DFT results

Crystal	Symmetry	Case	Method	Remark	Specific surface energy [J m⁻²]
Ga2Mg	#194	(0001) surface plane, 3.4 Å thin film	PET-OMAD-S (machine-learned potential)	-	1.40
NiK3O2	#136	(100) surface plane, 12.0 Å thin film	r2SCAN	-	0.58
AlY4Cl5	#12	(010) surface plane, 7.5 Å thin film	PET-MAD-S 1.6 (machine-learned potential)	-	0.82
ScMoC2	P63/mmc	(11-20) surface, 7.8 Å film	HSE06	doubtful: it includes the strain energy of another functional's geometry	2.69
SnNi3Pt4	#139	(100) surface plane, 7.8 Å thin film	HSE06	doubtful: it includes the strain energy of another functional's geometry	1.63
Li2NiO3	C2/m	(010) surface, 4.2 Å film	PET-OMat-S (machine-learned potential)	-	1.92
ordered W0.5Mo0.5Si	#99	(110) surface plane, 13.4 Å thin film	PET-OMat-S (machine-learned potential)	-	2.19
Ga2Au3Y	#12	(001) surface plane, 12.7 Å thin film	PBEsol	-	1.19
PdRh5Y6	#65	(010) surface plane, 7.2 Å thin film	PBEsol	-	1.43
Cu4MgCa2	#140	(101) surface plane, 9.0 Å thin film	PET-OMAD-S (machine-learned potential)	-	0.91
RbGeSbBr6	#149	(11-20) surface plane, 7.2 Å thin film	PBEsol	-	0.09
PdRhLaSi2	#119	(100) surface plane, 8.3 Å thin film	r2SCAN+SOC	doubtful: it includes the strain energy of another functional's geometry	1.33